Simulation summary

(0 0 1)-oriented Y4PdNi surface [C2/c], 5.1 Å film
functional: GAM
DOS within ~0.2 eV of E_F: 1.218 states/eV per atom

(1 1 0)-oriented Cu4Si surface [I4/m], 4.0 Å film
functional: LDA
DOS within ~0.2 eV of E_F: 0.481 states/eV per atom

(1 0 0)-oriented Au2SnBi surface [Pmmn], 6.6 Å film
functional: GGA-PBEsol
DOS within ~0.2 eV of E_F: 0.491 states/eV per atom

MnFe2Co3 [P4/mmm]
functional: GGA-PBEsol
DOS within ~0.2 eV of E_F: 0.537 states/eV per atom
spin polarisation of the electronic states near the Fermi level: 19.16 %
arithmetic mean of the Voigt and Reuss shear moduli: 117.5 GPa
modulus of elasticity (Hill average): 297.6 GPa
C11: 327.2 GPa
C12: 158.5 GPa

TiTaSb [I4/mmm]
functional: GGA-PBEsol
DOS within ~0.2 eV of E_F: 0.624 states/eV per atom
arithmetic mean of the Voigt and Reuss shear moduli: 36.93 GPa
modulus of elasticity (Hill average): 101.8 GPa
C11: 156.9 GPa
C12: 145.7 GPa
C13: 93.39 GPa

SrCoGe2 [R-3m]
functional: vdW-DF-cx
DOS within ~0.2 eV of E_F: 0.765 states/eV per atom
average Fermi velocity: 3.208 10⁵ m/s
spin polarisation of the electronic states near the Fermi level: -18.43 %
largest atomic spin magnetic moment: 0.320 μ_B

TiRh3 [P6_3/mmc]
functional: HSE06
DOS within ~0.2 eV of E_F: 0.570 states/eV per atom

(0 0 1)-oriented Pd2Te surface [I4/mmm], 16.5 Å film
functional: r²SCAN
DOS within ~0.2 eV of E_F: 0.523 states/eV per atom